{"formula": "TiAlGa2O6", "sg": "#146", "xc": "WC", "remark": "doubtful: it includes the strain energy of another functional's geometry", "formation energy referenced to the R3 phases of TiAl3O6 and TiGa3O6 [meV per atom]": 6.864}
{"formula": "TiAl2GaO6", "sg": "#146", "xc": "optB88-vdW", "remark": "doubtful: it includes the strain energy of another functional's geometry", "formation energy referenced to the R3 phases of TiAl3O6 and TiGa3O6 [meV per atom]": 9.540}